Calculated properties

* low-density a-InGaZnO4 model with ρ = 5.53 g·cm⁻³, Zn atom (bonded to 5 O; 3.31 Å from the defect) at an O vacancy holding one H (charge +1; as H on metal; the missing O was bonded to 3 In and 1 Zn; nearest metals In at 1.8 Å, In at 2.5 Å, In at 2.8 Å, In at 2.9 Å and Zn at 3.0 Å): LAK on r²SCAN geometries (remark: such values missed their lab check; a learned potential made the glass) zinc-67 quadrupolar coupling C_Q 20.7 MHz